Formula; Symmetry; Functional; Remark; Mixing energy relative to Zn4Se3Te and Zn4S3Te in the I-42m structure [meV per atom]
tetragonal Zn4Se2STe; #121; PBEsol+D3(BJ)+U; doubtful: it includes the strain energy of another functional's geometry; -3.392